Computed values

1. Mg2GeO4 (Pnma): derived from HSE06, and from the study of self-trapping (r²SCAN, with the carrier's self-interaction removed), with any spin-orbit correction computed separation of the self-trapped hole level from the CBM (any SOC correction included in the gap) 3.44 eV